Crystal & Symmetry & Theory & B0 [GPa] \\
\hline
Hf5Al2C3 & No. 166 & PET-OMat-S (machine-learned potential) & 148 \\